Computed values

* P6/mmm YSi2(10-10) on I4mm BaSrTi2O6(110) [perovskite (100)]: r2SCAN+rVV10 with HSE06 band edges (remark: this method failed a lab check: a barrier's change between two metals on one substrate) barrier height ΦBn 0.265 eV, barrier height ΦBp 3.04 eV
* Pnma HfSi(001) on Pnma P2O5(100): r2SCAN+rVV10 with HSE06 band edges (remark: this method failed a lab check: a barrier's change between two metals on one substrate) barrier height ΦBn 0.686 eV, barrier height ΦBp 6.92 eV
* W (110)/monolayer SnS₂ contact: r2SCAN+rVV10 with HSE06 band edges (remark: the sheet didn't stay whole; this method failed a lab check: a barrier's change between two contacts, against spectra) barrier height ΦBn 0.878 eV, barrier height ΦBp 1.59 eV
* film of MoSi₂ on ZnS (110): r2SCAN with HSE06 band edges (remark: this method failed a lab check: a barrier's change between two contacts on one III–V crystal; this method failed a lab check: a barrier's change between two nitrides or other such compounds on Si or Ge) barrier height ΦBn 1.53 eV, barrier height ΦBp 1.83 eV
* Os (101̄0)/monolayer GeSe contact: r2SCAN+rVV10 with HSE06 band edges (remark: the sheet didn't stay whole; this method failed a lab check: a barrier's change between two contacts, against spectra) barrier height ΦBn 0.966 eV, barrier height ΦBp 0.904 eV
* Lu₂Si₂O₇ (010) with a LuPd (110) overlayer, fit 4: r2SCAN+rVV10 with HSE06 band edges (remark: this method failed a lab check: a barrier's change between two metals on one substrate) barrier height ΦBn 1.81 eV, barrier height ΦBp 4.91 eV
* Re(0001) on LaAlO3(10−10) (rhombohedral perovskite structure): r2SCAN+rVV10 with HSE06 band edges barrier height ΦBn 1.84 eV
* ZnAl₂O₄ (100) with a TaN (101̄0) (P6̄m2) overlayer: r2SCAN+rVV10 with HSE06 band edges (remark: this method failed a lab check: a barrier's change between two metals on one substrate) barrier height ΦBn 0.912 eV, barrier height ΦBp 5.13 eV
* Hf (101̄0)/monolayer MoTe₂ contact: r2SCAN+rVV10 with HSE06 band edges (remark: this method failed a lab check: a barrier's change between two contacts, against spectra) barrier height ΦBn 0.747 eV, barrier height ΦBp 0.629 eV
* Ru (112̄0)/monolayer WSSe (Se side down) contact: r2SCAN+rVV10 with HSE06 band edges (remark: this method failed a lab check: a barrier's change between two contacts, against spectra) barrier height ΦBn 1.05 eV, barrier height ΦBp 0.884 eV
* AgCl (100) with a RuO₂ (110) overlayer: r2SCAN+rVV10 with HSE06 band edges (remark: this method failed a lab check: a barrier's change between two metals on one substrate) barrier height ΦBn 1.24 eV, barrier height ΦBp 1.12 eV
* Zn₂V₂O₇ (021) with a Ni₃P (110) overlayer: r2SCAN+rVV10 with HSE06 band edges (remark: this method failed a lab check: a barrier's change between two metals on one substrate) barrier height ΦBn 0.314 eV, barrier height ΦBp 3.14 eV
* MgO (110)/Ru (0001) interface: r2SCAN+rVV10 with HSE06 band edges barrier height ΦBn 3.13 eV
* Bi₁₂SiO₂₀ (100) with a δ-NbN (100) overlayer: r2SCAN+rVV10 with HSE06 band edges (remark: this method failed a lab check: a barrier's change between two metals on one substrate) barrier height ΦBn 0.443 eV, barrier height ΦBp 2.93 eV
* Sn(100) on ZrO2(001) (tetragonal zirconia structure): r2SCAN+rVV10 with HSE06 band edges barrier height ΦBn 1.26 eV
* SrTiO₃ (110) with a 1T'-MoTe₂ (001) overlayer: r2SCAN+rVV10 with HSE06 band edges (remark: this method failed a lab check: a barrier's change between two metals on one substrate) barrier height ΦBn 0.783 eV, barrier height ΦBp 2.55 eV
* I41/amd Sn(100) on P-3m1 CaMg2As2(0001), fit 3: r2SCAN+rVV10 with HSE06 band edges (remark: this method failed a lab check: a barrier's change between two metals on one substrate) barrier height ΦBn 1.39 eV, barrier height ΦBp 0.450 eV
* AgAlTe₂ (103) with a Cr₃C₂ (001) overlayer: r2SCAN+rVV10 with HSE06 band edges (remark: this method failed a lab check: a barrier's change between two metals on one substrate) barrier height ΦBn 1.05 eV, barrier height ΦBp 0.911 eV
* Im-3m Ir3Ge7(110) on F-43m InAs(110): r2SCAN+rVV10 with HSE06 band edges (remark: this method failed a lab check: a barrier's change between two metals on one substrate) barrier height ΦBn -0.283 eV, barrier height ΦBp 0.574 eV
* P4/mmm TiAl(101) on Cmc21 Si2N2O(100): r2SCAN+rVV10 with HSE06 band edges (remark: this method failed a lab check: a barrier's change between two metals on one substrate) barrier height ΦBn 3.55 eV, barrier height ΦBp 3.10 eV
* ScTaO₄ (010) with a NbC (100) overlayer: r2SCAN+rVV10 with HSE06 band edges (remark: this method failed a lab check: a barrier's change between two metals on one substrate) barrier height ΦBn 0.964 eV, barrier height ΦBp 4.83 eV
* TlAlF₄ (001) with a Sc₃InN (100) overlayer: r2SCAN+rVV10 with HSE06 band edges (remark: this method failed a lab check: a barrier's change between two metals on one substrate) barrier height ΦBn 1.47 eV, barrier height ΦBp 3.80 eV
* Cu₂CdGeSe₄ (001) with a Ni (100) overlayer: r2SCAN+rVV10 with HSE06 band edges (remark: this method failed a lab check: a barrier's change between two metals on one substrate) barrier height ΦBn 0.350 eV, barrier height ΦBp 0.478 eV
* InSe (0001) (P6̄m2) with a NdZn (110) overlayer: r2SCAN+rVV10 with HSE06 band edges (remark: this method failed a lab check: a barrier's change between two metals on one substrate; 4f levels left out) barrier height ΦBn 0.630 eV, barrier height ΦBp 0.472 eV
* BiInO₃ (110) with a Be (0001) overlayer: r2SCAN+rVV10 with HSE06 band edges (remark: this method failed a lab check: a barrier's change between two metals on one substrate) barrier height ΦBn 1.73 eV, barrier height ΦBp 2.11 eV
* MgPSe₃ (0001) with a Ni (111) overlayer: r2SCAN+rVV10 with HSE06 band edges (remark: this method failed a lab check: a barrier's change between two metals on one substrate) barrier height ΦBn 1.57 eV, barrier height ΦBp 1.43 eV
* ThNiSn (110) with a Zr₅Te₄ (100) overlayer: r2SCAN+rVV10 with HSE06 band edges (remark: this method failed a lab check: a barrier's change between two metals on one substrate) barrier height ΦBn 0.00452 eV, barrier height ΦBp 0.227 eV
* NaLuS₂ (101̄4) with a ZrS (001) overlayer: r2SCAN+rVV10 with HSE06 band edges (remark: this method failed a lab check: a barrier's change between two metals on one substrate) barrier height ΦBn 0.844 eV, barrier height ΦBp 2.40 eV
* Fm-3m TiC(100) on Pnma YCuS2(100): r2SCAN+rVV10 with HSE06 band edges (remark: this method failed a lab check: a barrier's change between two metals on one substrate) barrier height ΦBn 1.24 eV, barrier height ΦBp 1.41 eV
* Al₄C₃ (0001) with an YB₆ (111) overlayer: r2SCAN+rVV10 with HSE06 band edges (remark: this method failed a lab check: a barrier's change between two metals on one substrate) barrier height ΦBn 0.675 eV, barrier height ΦBp 1.47 eV
* YVO₄ (100) with an Al (110) overlayer: r2SCAN+rVV10 with HSE06 band edges (remark: this method failed a lab check: a barrier's change between two metals on one substrate) barrier height ΦBn 0.325 eV, barrier height ΦBp 4.13 eV
* CuScS₂ (112̄0) with a tetragonal YSi₂ (001) overlayer: r2SCAN+rVV10 with HSE06 band edges (remark: this method failed a lab check: a barrier's change between two metals on one substrate) barrier height ΦBn 0.896 eV, barrier height ΦBp 0.952 eV